Calculated properties

r2SCAN run on trigonal Cu2Pd (P-3m1, no. 164) finished: heat of formation = 0.0 eV per atom